Computed values

Crystal; Symmetry; Case; Theory; Remark; Result
WNbSe₃Te; P3m1, #156; -; r2SCAN+rVV10; -; "lattice constant a 3.437 Å; lattice constant c 26.59 Å"
Rb2Cd2SSe2; C2/m; (110) surface, 12.2 Å film; GGA-PBEsol; -; computed smallest direct gap 1.658 eV
ScFe2Al4; I4/mmm; -; HSE06; -; "density of states within about 0.4 eV of the Fermi level 0.383 states/eV per atom; spin polarisation near the Fermi level -19.74 %; largest spin moment on one atom 2.836 μB"
(010) Al₂Fe₂La₂C surface; C2/m, #12; 10.5 Å film; r2SCAN+rVV10; -; surface energy 1.85 J/m²
GaCu₃Mg₂; P6₃/mmc, #194; -; LDA; -; density of states within about 0.4 eV of the Fermi level 0.277 states/eV per atom
CrScS₃; R3̄, #148; Sc-site Hf (HfSc), 1 in 6; optB88-vdW; -; "net spin moment of the cell 19 μB; largest spin moment on one atom 3.106 μB"
IrCo8; I4/mmm; -; GGA-PBEsol; -; "elastic constant C13 190.4 GPa; elastic constant C33 336.8 GPa; elastic constant C44 169.4 GPa; largest spin moment on one atom 1.674 μB; Poisson's ratio (Hill average) 0.283; longitudinal speed of sound in a polycrystal 5.973 km/s"
Al₁₀Ni₂ScHf; I4/mmm, #139; -; PET-OMat-S (machine-learned potential); -; bulk modulus 101 GPa
Cd5STe4; Cm; neutral Te vacancy (site 4 of 4), 30-atom cell; r²SCAN; doubtful; computed widest gap near the Fermi level 0.740 eV
Al₄CuPdCa₂; Amm2, #38; neutral vacant Ca site (VCa) (next to 10 Al and 3 Pd), 32-atom cell, from the pure elements; HSE06; doubtful: it includes the strain energy of another functional's geometry; formation energy 2.64 eV
Co₄Ca₄BC₃; I4mm, #107; -; r²SCAN; -; formation energy -0.17 eV per atom
Mg2Cd2STe3; P1; Bi substituting for Te (next to 3 Cd and 1 Mg), 1 in 12; MACE-MPA-0+D3(BJ) (machine-learned potential); -; substitution energy 1.61 eV
(100) Zn₂CdSeTe₂ surface; I4̄m2, #119; 8.6 Å film; HSEsol; -; computed smallest direct gap 2.089 eV
HgSb₂; -; film with its surfaces parallel to the (110) planes, about 10 Å thick, with Bi for the outermost Sb; r²SCAN; -; work function 4.10 eV
(110) LaCaS₂ surface; P4/mmm, #123; 14.3 Å film; HISS+SOC; -; density of states within about 0.2 eV of the Fermi level 0.271 states/eV per atom
Sc3ZnO; Pm-3m; neutral Ar interstitial, 40-atom cell, from the pure elements; GGA-PBEsol; -; formation energy 5.94 eV